[r²SCAN+rVV10] tetragonal Rb2NaNbTe4 (I-42m, no. 121): electron mass (in the ab plane) = 0.82 m_e, electron mass (along c) = 0.93 m_e